First-principles data

MgO, magnesium divacancy (V<sub>Mg</sub>–V<sub>Mg</sub>), charge -2, spin 1, about D2h symmetry, nucleus: O with 4 Mg at 2.04 to 2.11 Å, with the most spin, mean of 2 alike; HSE06; ¹⁷O Fermi contact term: -21.2 MHz; ¹⁷O anisotropic HFCC A<sub>aniso</sub> (A∥ = A<sub>iso</sub> + 2A_aniso): -61.3 MHz; ¹⁷O quadrupole coupling constant: -15.5 MHz; EFG asymmetry parameter η: 0.10; Voronoi atomic spin population ρ: 0.826 electrons; PAW-sphere s spin population of the atom: 0.012 electrons
O interstitial in an amorphous In-Zn mixed oxide (In:Zn = 2:1 by moles of metal), at a site where it rests at charge 0 as a peroxide ion, with O bonded to In at 2.26 Å, In at 2.31 Å, In at 2.34 Å, and O bonded to In at 2.22 Å, In at 2.33 Å, Zn at 2.47 Å; HSE06 (relaxed in HSE06) (remark: a learned potential made the glass; not checked against measurements, and a related check on crystals missed; one site in one model); (0/1-) charge transition level below the CBM: 0.28 eV; (1-/2-) charge transition level below the CBM: 1.05 eV; (0/2-) charge transition level above the VBM: 1.36 eV; (0/1-) charge transition level above the VBM: 1.75 eV; (1-/2-) charge transition level above the VBM: 0.98 eV
β-Si<sub>3</sub>N<sub>4</sub>, tantalum at an interstitial site (Ta<sub>i</sub>), charge 0, spin 1/2, about S6 symmetry, nucleus: N with 3 Si at 1.75 to 1.76 Å and 1 Ta at 2.44 Å, 2.44 Å from the atom with the most spin, mean of 6 alike; r2SCAN on HSE06 geometries; ¹⁴N nuclear quadrupole coupling constant: -1.33 MHz; Voronoi atomic spin population ρ: 0.012 electrons
reaction of Si(OH)<sub>3</sub>-N(SiH<sub>3</sub>)<sub>2</sub> (Si3N4 cluster model) with two HF in water to break the Si–N bond, 3 further explicit waters, etchant at 1 mol/L, its parts already together, associative path; ωB97M-V/C-PCM//B3LYP-D4 (remark: this method missed its lab check; in ωB97M-V/SMD it lies below a neighboring minimum, so is no barrier from that side); Gibbs energy ΔG of transition state 2 (transfer of hydrogen) relative to the infinitely separated reactants at 25 °C: 33.8 kJ mol⁻¹
(110)-oriented InP with a clean surface, etch step *InF + F2(g) → *InF-F + F (on 1 P) (F2 splitting its F-F bond; once the site has reacted with 1 F2), 1.47 nm² cell; RPBE//r2SCAN+rVV10 (remark: not checked against measurements); pre-reaction adsorption energy, negative for a bound state: -0.02 eV; ΔE<sub>rxn</sub> (separated reactants → product): -5.17 eV
otherwise H-covered 4H-SiC(0001), band of the Si-H stretch of SiH bonded to three C (one mode per cell) at the reacting site before the step Cl* + H* → HCl(g) (at two neighbouring top atoms (Si-Cl and Si-H)), 1.0 nm² cell; rev-vdW-DF2 (remark: not checked against measurements); surface-normal component of the infrared intensity per cell: 11 km/mol
gaseous Si(CF3)4, name: tetrakis(trifluoromethyl)silane; binary-encounter-Bethe (BEB) theory on Hartree-Fock orbitals with an ωB97M-V threshold (remark: not checked against measurements; its ionization threshold is unsure); electron-impact TICS at 200 eV: 16.9 Å²; electron-impact TICS at 500 eV: 11.5 Å²; electron-impact TICS at 1000 eV: 7.41 Å²
Cl atom loss from gas-phase CoClBr⁻ to give CoBr⁻; ωB97M-V//ωB97X-D3(BJ) (remark: not checked against measurements; a ground state's spin is unsure); 0 K dissociation energy: 5.33 eV